Simulation summary

With HSE06 (relaxed in HSE06), we obtain for the F_O defect in melt-quenched amorphous InGaZnO4 (quench rate: 3 K/ps) (O site originally coordinated by three In atoms at 2.06, 2.09 and 2.10 Å) (remark: a learned potential made the glass; not checked against measurements; one site in one model) a reaction energy for filling the oxygen vacancy with ½F2 (charge state 0 → +1, Fermi level at the CBM, negative if favorable) of -4.19 eV and a reaction energy for filling the oxygen vacancy with ½F2 (charge state +2 → +1, Fermi level at the CBM, negative if favorable) of -5.07 eV.